Simulation summary

* monoclinic SSe$_{2}$Y$_{4}$Zn (space group #10): DFT-r2SCAN zz component of the Zn electric-field-gradient tensor in its principal axis system 5.23 ×10²¹ V/m², EFG asymmetry (Zn) 0.19, magnitude of C$_{Q}$(Zn) 15.4 MHz, frequency of the uppermost Zn NQR line 4.60 MHz, zz component of the S electric-field-gradient tensor in its principal axis system -1.28 ×10²¹ V/m², EFG asymmetry (S) 0.95
* orthorhombic MnRb$_{2}$S$_{4}$Zr (space group #70): r2SCAN+rVV10 magnitude of C$_{Q}$(Mn) 27.9 MHz, frequency of the uppermost Mn NQR line 8.32 MHz, zz component of the Zr electric-field-gradient tensor in its principal axis system -5.87 ×10²¹ V/m², EFG asymmetry (Zr) 0.73, magnitude of C$_{Q}$(Zr) 25.0 MHz, frequency of the uppermost Zr NQR line 6.91 MHz